First-principles data

PbHgS2 (space group P3m1, #156) by r²SCAN -> ΔEf -0.3 eV/atom